{"formula": "C4H5N2O3P", "sg": "P2_1/c, No. 14", "case": "P = 3 GPa", "xc": "HSE06+D3(BJ)", "conduction-band effective mass [mₑ]": 2.02}
{"formula": "Cu3PO4", "sg": "P-3m1, No. 164", "xc": "MACE-MPA-0 (machine-learned potential)", "remark": "doubtful: it includes the strain energy of another functional's geometry", "ΔHf [eV per atom]": -1.23}